{"formula": "chlorinated α-Al2O3(0001), with 5.1 terminal Cl and 5.1 bridging OH per nm²", "case": "band of the O-H stretch of OH bonded to three Al (7 modes per cell), simulation cell of 1.4 nm²", "xc": "r2SCAN+rVV10", "remark": "such values missed their lab check in r2SCAN+rVV10", "lowest harmonic normal-mode frequency within the band [cm⁻¹]": 3596, "ν̃_harm of the band's highest-wavenumber component [cm⁻¹]": 3600}
{"formula": "H/Si(001)-(2×1) (fully covered apart from the reacting sites)", "case": "band of the rock of SiH3 bonded to Si (mixed with the motion of the slab's own bonds; 4 modes per cell) at the reacting site after the step Si2H6(g) → SiH3* + SiH3* (at the two atoms of one dimer (bare Si and bare Si)), simulation cell of 2.4 nm²", "xc": "r2SCAN+rVV10", "remark": "the product may have lower forms", "lowest harmonic normal-mode frequency within the band [cm⁻¹]": 514, "ν̃_harm of the band's highest-wavenumber component [cm⁻¹]": 530}
{"formula": "α-cristobalite SiO2(101) with 4.9 single silanols per nm²", "case": "band of the Si-O stretch of OH bonded to Si (mixed with the bend of OH bonded to Si; motion of the slab's own bonds; 3 modes per cell) at the reacting site before the step O-H* + SiPh(OMe)3 → O-SiPh(OMe)2* + MeOH, 1.6 nm² cell", "xc": "r2SCAN+rVV10", "remark": "such values missed their lab check in r2SCAN+rVV10", "lowest harmonic normal-mode frequency within the band [cm⁻¹]": 891, "ν̃_harm of the band's highest-wavenumber component [cm⁻¹]": 918, "ω_harm for an E-field along the surface normal [cm⁻¹]": 916, "harmonic wavenumber for an electric field parallel to the surface [cm⁻¹]": 902}
{"formula": "β-Si3N4(0001) functionalized with NH2 at 6.0/nm² and NH at 6.0/nm²", "case": "band of the antisymmetric deformation of CH3 bonded to O (6 modes per cell) at the reacting site after the step N-H* + Hf(OMe)4 → N-Hf(OMe)3* + MeOH, simulation cell of 1.5 nm²", "xc": "r2SCAN+rVV10", "remark": "such values missed their lab check in r2SCAN+rVV10; the product may have lower forms", "lowest harmonic normal-mode frequency within the band [cm⁻¹]": 1474, "ν̃_harm of the band's highest-wavenumber component [cm⁻¹]": 1495}
{"formula": "HfO2(-111) (monoclinic, clean surface)", "case": "band of the symmetric C-H stretch of CH3 bonded to Si (3 modes per cell) at the reacting site after the step SiMe3(NMe2) → SiMe3* + NMe2*, simulation cell of 1.3 nm²", "xc": "r2SCAN+rVV10", "remark": "such values missed their lab check in r2SCAN+rVV10; the product may have lower forms", "lowest harmonic normal-mode frequency within the band [cm⁻¹]": 3004, "ν̃_harm of the band's highest-wavenumber component [cm⁻¹]": 3009}
{"formula": "dimerized Ge(100) slab (2×1 reconstruction, one terminal H per dimer atom)", "case": "band of the Ge-H stretch of GeH bonded to three Ge (3 modes per cell) at the reacting site after the step Ge-H* + Hf(NMe2)4 → Ge-Hf(NMe2)3* + HNMe2, simulation cell of 1.3 nm²", "xc": "r2SCAN+rVV10", "remark": "the product may have lower forms", "lowest harmonic normal-mode frequency within the band [cm⁻¹]": 2019, "ν̃_harm of the band's highest-wavenumber component [cm⁻¹]": 2038, "ω_harm for an E-field along the surface normal [cm⁻¹]": 2030, "harmonic wavenumber for an electric field parallel to the surface [cm⁻¹]": 2025}
{"formula": "(NH2 + H)/AlN(10-10) at full coverage (one NH2 atop each surface Al, one H atop each surface N)", "case": "band of the wag of NH2 bonded to Al (mixed with the torsion of NH2 bonded to Al; 5 modes per cell) at the reacting site before the step N-H* + MoO2Cl2 → N-MoO2Cl* + HCl, simulation cell of 0.9 nm²", "xc": "r2SCAN+rVV10", "remark": "less sure, as it couples to atoms that were held", "lowest harmonic normal-mode frequency within the band [cm⁻¹]": 604, "ν̃_harm of the band's highest-wavenumber component [cm⁻¹]": 635}